Within optB86b-vdW, the (0 0 1) surface plane of Au₂Ag (No. 139) (6.1 Å film) (remark: doubtful) is found to have a work function Φ of 5.20 eV. The (101̄0) surface plane of Hf₃Ir₂CuAl₃ (No. 189) (18.6 Å film) was studied in LDA, where its work function Φ equals 3.99 eV. Within HSE06, the (112̄0) surface plane of AgAl₇ (No. 166) (7.2 Å film) is found to have a work function Φ of 4.02 eV. The (1 1 0) surface plane of YZrZn₂ (No. 123) (4.8 Å film) was studied in r2SCAN, where its work function Φ equals 3.69 eV.